Computed values

| compound | case | functional | remark | piezoelectrically stiffened longitudinal sound velocity along the c axis [km/s] |
|---|---|---|---|---|
| wz-Al0.75Sc0.25N alloyed with As at an anion fraction of 8.33% | fully relaxed, single Al36Sc12N44As4 SQS | r²SCAN+rVV10 | - | 8.97 |
| B-doped wurtzite AlN with B on 16.7% of cation sites | (0001) thin film under 0% biaxial strain, one quasirandom Al40B8N48 supercell | r²SCAN | not checked against measurements | 11.19 |
| wurtzite ZnO alloyed with Li and In at 16.7% and 16.7% of the cation sites, respectively | fully relaxed, single Zn32Li8In8O48 SQS | r²SCAN+rVV10 | not checked against measurements | 5.50 |
| wurtzite GaN alloyed with Sr and Ge at 16.7% and 16.7% of the cation sites, respectively | fully relaxed, single Ga32Sr8Ge8N48 SQS | LDA | not checked against measurements; linear only in small strains | 6.67 |
| Lu-doped wurtzite GaN with Lu on 16.7% of cation sites | (0001) thin film under 0% biaxial strain, one quasirandom Ga40Lu8N48 supercell | r²SCAN+rVV10 | not checked against measurements | 6.69 |
| wurtzite AlN with Mg on 8.33% of the cation sites and Zr on 8.33% of the cation sites | stress-free, one quasi-random Al40Mg4Zr4N48 cell | r²SCAN | - | 9.85 |
| wurtzite AlN with Lu on 8.33% of the cation sites | (0001) film at 0% biaxial strain, one quasi-random Al44Lu4N48 cell | LDA | not checked against measurements | 9.21 |
| wurtzite GaN alloyed with Ca and Ta at 16.7% and 8.33% of the cation sites, respectively | fully relaxed, single Ga36Ca8Ta4N48 SQS | LDA | not checked against measurements | 6.61 |